Computed values

1. Na4CdZnSi4O12 [C2, No. 5]: r²SCAN electron effective mass m* 0.54 m_e
2. CsTl3In2Cl6 [C2/m]: r2SCAN+rVV10 electron effective mass m* 0.54 m_e
3. Bi2PoSe2 [R3m, No. 160]: r2SCAN+rVV10 electron effective mass m* 0.18 m_e
4. MgCdZn2Te4 [I-42m, No. 121]: r2SCAN+rVV10 electron effective mass m* 0.15 m_e
5. FeBr2·4H2O [P21/c, No. 14]: r2SCAN+U+rVV10 electron effective mass m* 27.00 m_e
6. K4Tl3MnO8 [C2/m, No. 12]: r²SCAN electron effective mass m* 0.39 m_e
7. (NH4)2CO3·H2O [Pnma, No. 62]: r2SCAN+rVV10 electron effective mass m* 0.63 m_e
8. C13H11N3O3S [C2]: r2SCAN+rVV10 electron effective mass m* 3.20 m_e
9. C2H3CuN4S [P21/c]: r2SCAN+rVV10 electron effective mass m* 9.90 m_e
10. NaAg3ZrTe4 [P-43m, No. 215]: r2SCAN+rVV10 electron effective mass m* 1.30 m_e
11. BaNpVO6 [P312, No. 149]: r²SCAN electron effective mass m* 5.40 m_e
12. C15H18F2O4 [P21, No. 4]: r2SCAN+rVV10 electron effective mass m* 20.00 m_e